DFT results

We ran r2SCANh on garnet-type Ca$_3$Ga$_2$Ge$_3$O$_{12}$ and found that its computed minimum direct band gap is 4.98 eV, its D$_{calc}$ is 4.87 g/cm^3 and its formation energy with respect to competing phases is -49 meV/atom.

When the (10-10) surface of HoNiCu4 [P-6m2] (no spin) is calculated with r²SCAN, the surface energy is 1.57 J m⁻².

When neodymium hexaboride [Pm-3m, #221] is calculated with r²SCAN, the transparency bandwidth above the lowest plasmon energy is 0.27 eV, the hyperbolic window width ΔE is 0.00 eV, the CIELAB chroma C*$_{ab}$ is 30, the L* colour parameter is 41, the color coordinate a* is 13 and the CIELAB b* is -27.

We ran HSE06+D3 on ZnHgSeS [R3m, #160] and found that its enthalpy of formation is -0.55 eV atom⁻¹.

When GeIBr [P3m1, #156] is calculated with HSE, the HSE06 density-of-states hole mass m$_{dh}$ is 2.52 m0, the hole Fermi surface complexity factor (HSE06) is 3.1, the smallest principal hole effective mass (HSE06) is 1.07 m0, the maximum effective mass of holes over all directions with the HSE06 hybrid functional is 1.24 m0, the minimum vertical separation between the two highest valence bands near the VBM (HSE06) is 0.69 eV and the assured p-type complexity factor at the HSE06 level is 3.1.

When a MnSrSb$_2$(102) slab [P4/nmm, #129] is calculated with r²SCAN, the surface energy is 0.50 J m⁻².

We ran r²SCAN on ZnLa$_3$Si$_3$ [Imm2, #44] and found that its V/N is 24.5 A^3/atom.

When Al$_4$ZrC$_4$ [P-3m1, #164] is calculated with GGA-PBEsol, the ρ(300 K) for 8 nm × 8 nm wire is 64.7 micro-ohm cm.

We ran HSE on WNa$_3$O$_3$F$_3$ [R3, #146] and found that its enthalpy of formation is -2.56 eV atom⁻¹.

We ran r²SCAN on Cd$_3$Cu$_2$Y$_4$ [P2/m, #10] and found that its modulus of rigidity (G) is 26 GPa and its Young's modulus of elasticity is 68 GPa.

When Rh$_3$Er$_2$Si [R-3m, #166] is calculated with Meep, on r2SCAN, the contrast for dense lines and spaces on the mask is 94.8 % and the mask's best-focus shift between two pitches is 7.4 nm.

We ran r²SCAN on the (001) surface of Tb4N3 [I4/mmm] and found that its surface energy is 1.10 J m⁻².

We ran optB86b-vdW on PtGe2 [Pnnm] and found that its enthalpy of formation is -0.34 eV atom⁻¹.

We ran r²SCAN on SrRuO4 [I41/a] and found that its phonon MFP at 50% of cumulative κ$_L$ at 300 K from the Boltzmann transport equation with r2SCAN is 6.8 nm and its four-phonon (4ph) share of scattering among the phonons responsible for heat transport at 300 K from the Peierls–Boltzmann equation in r2SCAN is 10.4 %.

We ran r²SCAN on a GaCo$_2$Fe$_8$(50-1) slab [C2/m, #12] and found that its electron work function is 3.87 eV.

We ran r²SCAN on Cu$_4$YP$_2$ [P4$_2$/mnm, #136] and found that its r2SCAN electron-phonon resistivity at 300 K in the lowest-resistivity direction is 16.16 micro-ohm cm.